Within SCAN, tetragonal SrMg2Ir4Si4 (No. 121) is found to have a computed band gap of 0.00 eV.
Within DSH, SrCl2 (P63/mmc) is found to have a computed band gap of 6.40 eV. Measurements on SrCl2 (Fm-3m) find a band gap of 7.5 eV.
Within HSEsol+SOC, tetragonal AgInGa5 (No. 123) (-2.4% (110) biaxial strain) is found to have a computed band gap of 0.00 eV.
hexagonal LaFCl2 (No. 194) (+1.6% (0001) biaxial strain) was studied in HSE06+D3 (remark: doubtful: two programs disagree under rev-vdW-DF2), where its computed band gap equals 5.99 eV.
orthorhombic Ba4AgAuO6 (No. 63) was studied in HSE06, where its computed band gap equals 2.99 eV.
tetragonal Mg2CuGaSe4 (No. 82) (at 2 GPa) was studied in HSE06, where its computed band gap equals 2.39 eV.
FeZnPb2O6 (R3) (on the lattice of FeZnSn2O6) was studied in HSE06, where its computed band gap equals 0.00 eV.
Within r²SCAN, trigonal BaScO6I (No. 149) is found to have a computed band gap of 3.17 eV.
cubic W4CoGaS8 (No. 216) (with the lattice vectors of Cr4CoGaS8) was studied in PBEsol, where its computed band gap equals 0.00 eV.
Within rev-vdW-DF2, hexagonal CdAt2 (No. 186) is found to have a computed band gap of 1.16 eV.
Within DSH, rhombohedral Li7TaO6 (No. 146) (+0.75% [0001]/[11-20] shear strain) is found to have a computed band gap of 7.77 eV.
Within OFR2, Ta3Sn (Pm-3n) (+3% uniaxial strain along [111], other dimensions held) is found to have a computed band gap of 0.00 eV. In experiments on unstrained Ta3Sn (A15, Pm-3n), the band gap is 0 eV (a metal, no gap).